Simulation summary

| crystal | space group | case | theory | remark | result |
|---|---|---|---|---|---|
| SnSiGeO6 | P1 | +2.4% biaxial strain in the (010) plane | MACE-MPA-0 (machine-learned potential) | - | volume 15.8 Å^3/atom |
| CaF2-type cobalt disilicide | - | +2% biaxial strain in the (001) plane | GFN1-xTB (tight binding) | without LO-TO splitting | maximum zone-center phonon frequency (no LO-TO splitting) 339 1/cm |